* low-cristobalite SiO2(101) (single-silanol coverage: 4.9 nm⁻²), band of the bend of OH bonded to Si (the 2nd highest in wavenumber of 3 such; one mode per cell) at the reacting site after the step O-H* + RuCpEt(CO)2 → O-Ru(C5H5)(CO)2* + C2H6, cell area 1.6 nm²: DFT (PBEsol) (remark: not checked against measurements; the product may have lower forms) per-cell infrared absorption intensity for light polarized normal to the surface 9.3 km/mol